intermetallic Pt2NiAl3 (R3m) by PBEsol → bulk modulus K 146 GPa
Pb2Cd2S3Te (Cm), +0.8% uniaxial strain along [010] by HSE06 → calculated E_g (direct) 1.766 eV, E_strain 0.391 meV atom⁻¹, applied uniaxial stress (σ > 0 for tension) 0.591 GPa
hexagonal WC (P-6m2), +6.75% shear strain between [0001] and [11-20] by r2SCAN → lowest optical-branch frequency at the BZ center (negative for an imaginary mode) 493.1 cm⁻¹
Ta4CO (C2/m) by PBEsol (remark: without LO-TO splitting) → top zone-centre optical mode 671 cm⁻¹
magnesium cadmium mercury oxide (MgCd2HgO4) (Cmmm) by SevenNet-l3i5 (machine-learned potential) (remark: doubtful: the cell and its end members may not have kept one structure) → mixing enthalpy with respect to Cmmm MgCd3O4 and Cmmm MgHg3O4 -7.773 meV atom⁻¹
Ga3BAs2Sb2 (Pmm2) by PBEsol → Debye temperature from elastic constants 307.1 K
Ru2W3C2N3 (P-6m2) by r2SCAN → volume 10.2 Å³ per atom
Al4NP3 (Cm) by r2SCAN+SOC → m_h* (harmonic average over directions) 0.388 m0
lanthanum lutetium niobium oxide (LaLuNb2O8) (Cm) by rMS-RPBEl → ΔE_f -2.93 eV per atom
cadmium scandium oxide (CdSc2O4) (P-42m) by PBEsol → ε(0) 7.9
lithium barium bismuth arsenide (Li2Ba2BiAs) (P-6m2) by r2SCAN → lattice thermal conductivity parallel to c (300 K) 1.279 W/(m·K)
barium gold arsenide (BaAuAs2) (Cmcm) by optB88-vdW → volume 26.2 Å³ per atom